DFT results

Task: estimate the r2SCAN+rVV10 result for the (10-2) surface of LiTl2In3F12 in P21/c.
Answer: surface energy 0.43 J/m2

Q: What does r²SCAN give for AuAgSe(10-1) in C2/m, no. 12?
A: The surface energy is 0.33 J/m2.

Task: estimate the r²SCAN result for the (11-20) surface of KNa3 in P63/mmc.
Answer: surface energy 0.17 J/m2

Task: estimate the r²SCAN result for the (011) surface of CaTaO3 in Pnma.
Answer: surface energy 1.05 J/m2

Q: What does r²SCAN give for the (01-15) surface of Pb2HfSnO6 in R3?
A: The surface energy is 1.18 J/m2.

Q: What does r²SCAN give for B6AsP5(041) in C222, no. 21?
A: The surface energy is 2.11 J/m2.

Task: estimate the r²SCAN result for ZnBi2O4(101) in P4/ncc, no. 130 (remark: perhaps lowered by a distortion).
Answer: surface energy 0.46 J/m2

Q: What does r²SCAN give for Ni10V3Si(11-2) in C2/m, no. 12?
A: The surface energy is 2.20 J/m2.